harmonic transition-state theory on rev-vdW-DF2 predicts that the surface reaction CH2NH2_ads → CH2NH_ads + H_ads on Ti5Si3(0001), Si/Ti termination (remark: this method missed its lab check on barriers; the program warned about an electronic state) has a decadic logarithm of the forward rate coefficient in s⁻¹ at 200 °C of 2.1, a decadic logarithm of the forward rate coefficient in s⁻¹ at 300 °C of 4.0, a decadic logarithm of the forward rate coefficient in s⁻¹ at 400 °C of 5.5 and a log10 of the backward rate constant in site⁻¹ s⁻¹ at 300 °C and unit coverages of -5.4.
harmonic transition-state theory on r2SCAN+rVV10//rev-vdW-DF2 gives the reaction Ir(C2H4)2(acac)* → Ir(C2H4)2* + acac* on Ir(111) precovered with 11.2 Al per nm² (1.61 nm² cell, acac: acetylacetonate) (remark: the same calculation in rev-vdW-DF2 missed its lab check on clean surfaces' barriers; the surface itself rearranges; an adsorbed state may be short-lived; the search may have missed a lower arrangement of the layer; DFT didn't follow the whole path; may be too fast, as any rise to the separated fragments isn't counted) a decadic logarithm of the forward rate coefficient in s⁻¹ at 200 °C of 10.8, a decadic logarithm of the forward rate coefficient in s⁻¹ at 300 °C of 11.3 and a decadic logarithm of the forward rate coefficient in s⁻¹ at 400 °C of 11.6.